DFT results

At the DFT (r2SCAN) level, ordered IrGe0.25Si0.75 in No. 6 (on the lattice of Pt4GeSi3) shows an average DOS within approximately ±0.2 eV of the Fermi level of 0.550 states/eV per atom.